DFT results

Task: estimate the GGA-PBEsol result for tetragonal intermetallic NbNi4 [I4/m].
Answer: formation energy -0.23 eV/atom

Task: estimate the GGA-PBE result for monoclinic ordered Sn0.75Ge0.25Se2 [P2/m] (remark: doubtful: it includes the strain energy of another functional's geometry).
Answer: formation energy -0.27 eV/atom